Calculated properties

Within r2SCAN+rVV10, La$_{2}$AcTl in P4/mmm is found to have a total magnetic moment per atom of 0.00 μ_B/atom.